Computed values

r2SCAN predicts that Y6As2P3Te in C2/m, monoclinic has a dNN(Y–P) of 2.77 angstrom, a dNN(Y–As) of 2.91 angstrom and a dNN(Y–Te) of 3.04 angstrom.
r2SCAN+rVV10 predicts that C16H14N4NiO6S4 in P-1, triclinic has a number of electrons in occupied 2p states per N atom of 3.0, a normalized first moment of the occupied N 2p projected density of states about the VBM of -6.02 eV, a number of electrons in occupied 1s states per H atom of 0.6, a normalized first moment of the occupied H 1s projected density of states about the VBM of -7.31 eV, a number of electrons in occupied 3p states per S atom of 4.3 and a normalized first moment of the occupied S 3p projected density of states about the VBM of -2.95 eV.